compound, system, method, remark, result
gaseous SbCl2I, name: dichloroiodoantimony, ωB97M-V//ωB97X-D3(BJ), -, contribution of iodine 5p atomic orbitals to the molecular orbital that loses an electron on vertical ionization 71 %; contribution of chlorine 3p atomic orbitals to the molecular orbital that loses an electron on vertical ionization 11 %; contribution of antimony 5p atomic orbitals to the molecular orbital that loses an electron on vertical ionization 9 %; contribution of antimony 5s atomic orbitals to the molecular orbital that loses an electron on vertical ionization 8 %; root-mean-square radius of the orbital emptied on vertical ionisation 2.1 Å
gaseous AsO2I, name: iododioxoarsenic, ωB97M-V//ωB97X-D3(BJ), -, contribution of iodine 5p atomic orbitals to the molecular orbital that loses an electron on vertical ionization 91 %; contribution of oxygen 2p atomic orbitals to the molecular orbital that loses an electron on vertical ionization 8 %; root-mean-square radius of the orbital emptied on vertical ionisation 1.6 Å
gaseous AlH2I, name: dihydridoiodoaluminium, ωB97M-V//ωB97X-D3(BJ), -, contribution of iodine 5p atomic orbitals to the molecular orbital that loses an electron on vertical ionization 88 %; contribution of hydrogen 1s atomic orbitals to the molecular orbital that loses an electron on vertical ionization 11 %; root-mean-square radius of the orbital emptied on vertical ionisation 1.8 Å
gaseous TiI4, name: titanium tetraiodide, ωB97M-V//ωB97X-D3(BJ), -, contribution of iodine 5p atomic orbitals to the molecular orbital that loses an electron on vertical ionization 100 %; root-mean-square radius of the orbital emptied on vertical ionisation 2.8 Å
gaseous AlFI2, name: fluorodiiodoaluminium, ωB97M-V//ωB97X-D3(BJ), -, contribution of iodine 5p atomic orbitals to the molecular orbital that loses an electron on vertical ionization 99 %; root-mean-square radius of the orbital emptied on vertical ionisation 2.5 Å
gaseous CHClI2, name: chlorodiiodomethane, ωB97M-V//ωB97X-D3(BJ), -, contribution of iodine 5p atomic orbitals to the molecular orbital that loses an electron on vertical ionization 98 %; root-mean-square radius of the orbital emptied on vertical ionisation 2.3 Å
gaseous GeBrI, name: bromoiodogermylene, ωB97M-V//ωB97X-D3(BJ), -, contribution of iodine 5p atomic orbitals to the molecular orbital that loses an electron on vertical ionization 56 %; contribution of bromine 4p atomic orbitals to the molecular orbital that loses an electron on vertical ionization 15 %; contribution of germanium 4s atomic orbitals to the molecular orbital that loses an electron on vertical ionization 13 %; contribution of germanium 4p atomic orbitals to the molecular orbital that loses an electron on vertical ionization 13 %; root-mean-square radius of the orbital emptied on vertical ionisation 2.2 Å
gaseous FeI(CO), name: carbonyliodoiron, ωB97M-V//ωB97X-D3(BJ), -, contribution of iodine 5p atomic orbitals to the molecular orbital that loses an electron on vertical ionization 44 %; contribution of iron 3d atomic orbitals to the molecular orbital that loses an electron on vertical ionization 43 %; contribution of carbon 2p atomic orbitals to the molecular orbital that loses an electron on vertical ionization 7 %; contribution of oxygen 2p atomic orbitals to the molecular orbital that loses an electron on vertical ionization 5 %; root-mean-square radius of the orbital emptied on vertical ionisation 2.0 Å
gaseous SiF2I2, name: difluorodiiodosilane, ωB97M-V//ωB97X-D3(BJ), -, contribution of iodine 5p atomic orbitals to the molecular orbital that loses an electron on vertical ionization 99 %; root-mean-square radius of the orbital emptied on vertical ionisation 2.5 Å
gaseous MnI3, name: manganese triiodide, ωB97M-V//ωB97X-D3(BJ), spin-contaminated; lacks the spin-orbit correction, contribution of iodine 5p atomic orbitals to the molecular orbital that loses an electron on vertical ionization 93 %; contribution of manganese 3d atomic orbitals to the molecular orbital that loses an electron on vertical ionization 6 %; root-mean-square radius of the orbital emptied on vertical ionisation 2.3 Å
gaseous GeCl3I, name: trichloroiodogermane, ωB97M-V//ωB97X-D3(BJ), -, contribution of iodine 5p atomic orbitals to the molecular orbital that loses an electron on vertical ionization 92 %; contribution of chlorine 3p atomic orbitals to the molecular orbital that loses an electron on vertical ionization 6 %; root-mean-square radius of the orbital emptied on vertical ionisation 1.7 Å
gaseous C2F5I, name: pentafluoroiodoethane, ωB97M-V//ωB97X-D3(BJ), -, contribution of iodine 5p atomic orbitals to the molecular orbital that loses an electron on vertical ionization 96 %; root-mean-square radius of the orbital emptied on vertical ionisation 1.5 Å
gaseous SnBrI3, name: bromotriiodotin, ωB97M-V//ωB97X-D3(BJ), -, contribution of iodine 5p atomic orbitals to the molecular orbital that loses an electron on vertical ionization 99 %; root-mean-square radius of the orbital emptied on vertical ionisation 2.2 Å
gaseous ZnI2, name: zinc diiodide, ωB97M-V//ωB97X-D3(BJ), -, contribution of iodine 5p atomic orbitals to the molecular orbital that loses an electron on vertical ionization 98 %; root-mean-square radius of the orbital emptied on vertical ionisation 2.0 Å
gaseous AlBr2I, name: dibromoiodoaluminium, ωB97M-V//ωB97X-D3(BJ), -, contribution of iodine 5p atomic orbitals to the molecular orbital that loses an electron on vertical ionization 85 %; contribution of bromine 4p atomic orbitals to the molecular orbital that loses an electron on vertical ionization 13 %; root-mean-square radius of the orbital emptied on vertical ionisation 2.0 Å
gaseous [CuI]2, name: copper monoiodide dimer, ωB97M-V//ωB97X-D3(BJ), -, contribution of iodine 5p atomic orbitals to the molecular orbital that loses an electron on vertical ionization 61 %; contribution of copper 3d atomic orbitals to the molecular orbital that loses an electron on vertical ionization 36 %; root-mean-square radius of the orbital emptied on vertical ionisation 2.3 Å